{"compound": "tetragonal MoO6ScZr(100)", "space_group": "P42nm", "system": "top layer O, then 2 O, from the bulk band edges", "method": "r²SCAN+U", "ionization energy [eV]": 6.71}
{"compound": "tetragonal CuOSeY(102)", "space_group": "P4/nmm", "system": "top layer CuO, then Se, from the bulk band edges", "method": "HSE06", "ionization energy [eV]": 4.87}
{"compound": "thenardite (sodium sulfate)", "space_group": "Fddd", "system": "(001)-oriented surface, top layer 2 O, then Na2S, from the bulk band edges", "method": "HSE06", "ionization energy [eV]": 8.29}
{"compound": "monoclinic BaNi2S4(001)", "space_group": "P21/m", "system": "top layer S, then 2 S, from the bulk band edges", "method": "HSE06", "ionization energy [eV]": 6.95}
{"compound": "orthorhombic CaO4V2(001)", "space_group": "C2221", "system": "top layer CaO, then O, from the bulk band edges", "method": "HSE06", "ionization energy [eV]": 3.58}
{"compound": "thortveitite-type Ca2As2O7", "space_group": "C2/m", "system": "(001) surface, ending in half a plane of Ca over 2 O, from the bulk band edges", "method": "r²SCAN", "ionization energy [eV]": 7.83}
{"compound": "rhombohedral F6PtZn(0001)", "space_group": "R-3", "system": "top layer half a layer of Zn, then 3 F, from the bulk band edges", "method": "HSE06", "ionization energy [eV]": 10.92}
{"compound": "monoclinic O5Sn2W(010)", "space_group": "P21/c", "system": "top layer O, then Sn, from the bulk band edges", "method": "HSE06", "ionization energy [eV]": 6.49}
{"compound": "cubic Cu2O4Zn(311)", "space_group": "Fd-3m", "system": "top layer 2 O (out of 3 O), then O, from the bulk band edges", "method": "r²SCAN", "ionization energy [eV]": 6.36}
{"compound": "triclinic samarium borate(001)", "space_group": "P-1", "system": "top layer 2 O, then Sm, from the bulk band edges", "method": "r²SCAN", "remark": "4f levels left out", "ionization energy [eV]": 6.50}
{"compound": "tetragonal Mg4SSe2Te(100)", "space_group": "P-4m2", "system": "top layer Mg2TeS, then Mg2Se2, from the bulk band edges", "method": "HSE06", "ionization energy [eV]": 6.17}
{"compound": "Ag2InGaTe4", "space_group": "I-4", "system": "(101) surface, ending in Te over In, from the bulk band edges", "method": "HSE06", "ionization energy [eV]": 5.43}
{"compound": "orthorhombic cesium calcium iodide(001)", "system": "top layer 2 I, then I, from the bulk band edges", "method": "HSE06", "ionization energy [eV]": 7.24}
{"compound": "filled skutterudite P12Ru4Th(211)", "system": "top layer Ru (out of ThRu2), then P, from the bulk band edges", "method": "r²SCAN", "ionization energy [eV]": 4.04}
{"compound": "orthorhombic Cu2S2Sr(100)", "space_group": "Pnma", "system": "top layer S, then 2 Sr, from the bulk band edges", "method": "r²SCAN", "ionization energy [eV]": 3.59}
{"compound": "anhydrite (calcium sulfate)", "system": "(001)-oriented surface, top layer O, then CaSO2, from the bulk band edges", "method": "HSE06", "ionization energy [eV]": 8.61}
{"compound": "tetragonal BeCu2Se4Si(101)", "space_group": "I-42m", "system": "top layer half a layer of Be, then Se, from the bulk band edges", "method": "HSE06", "ionization energy [eV]": 5.86}
{"compound": "monoclinic O4VZr(110)", "space_group": "C2/m", "system": "top layer O, then O and V, from the bulk band edges", "method": "r²SCAN+U", "ionization energy [eV]": 5.72}
{"compound": "tetragonal O25Ta9V(100)", "space_group": "I-4", "system": "top layer O, then Ta (out of TaO), O (out of TaO2), half a layer of O, TaO (out of TaO2), O (out of TaO) and O, from the bulk band edges", "method": "r²SCAN", "ionization energy [eV]": 6.08}
{"compound": "rhombohedral zinc silicate(10-11)", "space_group": "R-3", "system": "top layer O (out of ZnO), then Zn, Zn, O, Si, 2 O (out of 3 O) and 3 O, from the bulk band edges", "method": "r²SCAN", "ionization energy [eV]": 7.76}
{"compound": "BaV2F12", "space_group": "C2", "system": "(001) surface, ending in F over F and F, from the bulk band edges", "method": "r²SCAN+rVV10", "ionization energy [eV]": 10.40}
{"compound": "trigonal F6NiSrZn(10-12)", "space_group": "P-31c", "system": "top layer 2 F, then 2 F and ZnNi, from the bulk band edges", "method": "HSE06", "ionization energy [eV]": 8.39}
{"compound": "Al2GeO4F2", "space_group": "Pnma", "system": "(100) surface, ending in half a plane of O2F4 over 2 Al, from the bulk band edges", "method": "HSE06", "ionization energy [eV]": 11.31}
{"compound": "orthorhombic Ba2Cu3LiO6(001)", "space_group": "Fmmm", "system": "top layer 2 O, then Li, from the bulk band edges", "method": "HSE06", "remark": "The ionisation energy lies outside the usual range, so it may be wrong", "ionization energy [eV]": 6.27}
{"compound": "alpha-silicon nitride(0001)", "space_group": "P31c", "system": "top layer 3 N, then Si3N, from the bulk band edges", "method": "HSE06", "ionization energy [eV]": 7.50}
{"compound": "orthorhombic Pt2ScSn2V(011)", "space_group": "Pmn21", "system": "top layer Sn, then ScPtSn, from the bulk band edges", "method": "HSE06", "ionization energy [eV]": 4.01}
{"compound": "antifluorite Rb2S", "space_group": "Fm-3m", "system": "(110) surface, ending in half a plane of Rb2S over Rb2S, from the bulk band edges", "method": "HSE06", "ionization energy [eV]": 3.99}
{"compound": "tetragonal GeP4SiZn2(001)", "space_group": "I-4", "system": "top layer half a layer of ZnGe, then 2 P, from the bulk band edges", "method": "r²SCAN", "ionization energy [eV]": 4.74}
{"compound": "rock-salt magnesium sulfide(100)", "system": "top layer MgS, then MgS, from the bulk band edges", "method": "r²SCAN", "ionization energy [eV]": 5.63}
{"compound": "triclinic Bi4O7(100)", "space_group": "P-1", "system": "top layer half a layer of Bi2O2, then 3 O, from the bulk band edges", "method": "HSE06", "ionization energy [eV]": 6.68}
{"compound": "Er2Si2O7", "space_group": "C2/m", "system": "(111) surface, ending in O over ErO, from the bulk band edges", "method": "r²SCAN", "remark": "4f levels left out", "ionization energy [eV]": 6.71}
{"compound": "tetragonal Ba3S5Ti(110)", "space_group": "I4/mcm", "system": "top layer Ba, then 2 S, from the bulk band edges", "method": "r²SCAN+rVV10", "ionization energy [eV]": 4.46}